With r²SCAN, we obtain for a neutral N-site vacancy in DyUN2 [R-3m] (remark: 4f moments left out) a total magnetic moment change ΔM upon vacancy formation of 0.89 μ_B.